Simulation summary

r2SCAN gives the Sn₃SeTe₂ (112̄0) surface (P3̄m1, No. 164) (d_slab = 6.5 Å) an average nearest-neighbor distance ⟨d_NN⟩ of 2.968 angstrom, a slab thickness between the outermost nuclei of 4.283 angstrom and a smallest interatomic separation of 2.791 angstrom.
r2SCAN predicts that the (11-20) surface of Ti2Ru3Sb2 (R3m) (10.9 Å film) has an average nearest-neighbor distance ⟨d_NN⟩ of 2.572 angstrom, a slab thickness between the outermost nuclei of 9.170 angstrom and a smallest interatomic separation of 2.386 angstrom.